Simulation summary

1. BiAlCu in #186: DFT (PBEsol) energy of formation 0.1 eV/atom
2. Ir₃P₃I₅Cl in #157: DFT (LDA) energy of formation -0.6 eV/atom
3. Ag2Sc4BiAsSe4 in C222: DFT (PBEsol) energy of formation -0.8 eV/atom
4. Ca₄PBiCl₂ in #10: hybrid DFT (HSE06) energy of formation -1.6 eV/atom
5. Ni₃Mg₂As in #166: hybrid DFT (HSE06) (remark: doubtful: it includes the strain energy of another functional's geometry) energy of formation -0.4 eV/atom
6. AuMoTi₂ in #40: vdW-DF-cx (remark: doubtful: it includes the strain energy of another functional's geometry) energy of formation -0.3 eV/atom
7. GaAu₆Sr₄Si in #42: SCAN (remark: doubtful: it includes the strain energy of another functional's geometry) energy of formation -0.9 eV/atom
8. CsSiTe₃ in #2: DFT (PBEsol) energy of formation -0.4 eV/atom
9. Sn₃TiS₇Se in #160: DFT (LDA) (remark: doubtful: it includes the strain energy of another functional's geometry) energy of formation -0.7 eV/atom
10. α-TeO2 in P41212: MS-B86bl energy of formation -0.9 eV/atom; vs measured: formation enthalpy = -77.69 kcal/mol, or -1.123 eV/atom (298 K)
11. ScCoFeGe2 in I-4m2: DFT (LDA) energy of formation -0.6 eV/atom
12. Co₂WVSb₂ in #115: DFT (PBEsol) energy of formation 0.1 eV/atom
13. ZnSr₃N in #221: mBEEF energy of formation -0.4 eV/atom
14. Zn₆AuCu₂Nb₃ in #65: optB88-vdW energy of formation -0.2 eV/atom
15. Ga₅Pd in #189: DFT (PBEsol) energy of formation -0.2 eV/atom
16. Nb₃TaS₈ in #12: DFT (r2SCAN) (remark: doubtful: it includes the strain energy of another functional's geometry) energy of formation -1.2 eV/atom
17. AlPd₈ in #139: PET-MAD-S 1.6 (machine-learned potential) energy of formation -0.3 eV/atom
18. Na₂KRbSeS in #44: DFT (PBEsol) energy of formation -1.1 eV/atom
19. Rh₃Ti₂Mg in #123: OFR2 (remark: doubtful: it includes the strain energy of another functional's geometry) energy of formation -0.8 eV/atom
20. TlPdMg₄ in #97: revTPSS (remark: doubtful: it includes the strain energy of another functional's geometry) energy of formation -0.2 eV/atom
21. AlAg₃B₈ in #191: DFT (LDA) energy of formation 0.4 eV/atom
22. MgHg₃S₂Se₂ in #35: WC (remark: doubtful: it includes the strain energy of another functional's geometry) energy of formation -0.4 eV/atom
23. Bi₂RbNaO₄ in #5: DFT (r2SCAN) energy of formation -1.4 eV/atom
24. Ru₃CuNi₂Pt₂ in #69: DFT (r2SCAN) energy of formation 0.1 eV/atom